First-principles data

- tantalum nitride (TaN) (No. 187), Pᵢ migration, P replacing N at rest, the N atom expelled, fastest in-plane direction of (001), under 1 bar of P2 gas, ideal dilute solution, no compound phase: RPBE + harmonic transition-state theory on rescaled r²SCAN geometries and vibrations (remark: not checked against measurements; the small cell strains the interstitial, raising its energy; the small cell strains the saddle, raising its energy; a lower path may have been missed) log10 of the permeability in atoms/(m s) (100 °C) -112.8, log10 of the permeability in atoms/(m s) (400 °C) -54.6, log10 of the permeability in atoms/(m s) (800 °C) -27.6